Calculated properties

crystal  symmetry  method  remark  formation energy referenced to the R3 phases of Ga$_6$AsP$_5$ and Al$_6$AsP$_5$ [meV atom⁻¹]
triclinic Al$_2$Ga$_4$AsP$_5$  P1  B1WC  doubtful: it includes the strain energy of another functional's geometry  1.948